Mn2CdO4 (Imma) was studied in GGA-PBEsol, where its elastic Debye temperature equals 418.3 K.